[SevenNet-l3i5+D3(BJ) (machine-learned potential)] Sr₄As₂O (I4/mmm): average volume per atom = 27.0 Å³ per atom
[MACE-MPA-0 (machine-learned potential)] YScTa2O8 (P2): average volume per atom = 12.6 Å³ per atom